First-principles data

PBEsol run on monoclinic WMo₂S₆ (space group Cm), nanosheet, 1-layer slab finished: electron affinity = 4.13 eV
RPBE run on B2 ScAl (space group Pm3̄m), Au atom occupying an Al lattice site (AuAl), substitution level 1/16 (remark: doubtful: it includes the strain energy of another functional's geometry) finished: substitution energy = -0.49 eV
PBEsol run on monoclinic MgCdZnO₃ (space group Cm) finished: formation energy = -1.71 eV per atom
PBEsol run on rock-salt GeTe(100) surface, 6.0 Å thin film finished: mean distance to the nearest neighbour = 2.702 Å, distance between the film's outermost nuclei = 3.067 Å, shortest distance between two atoms = 2.702 Å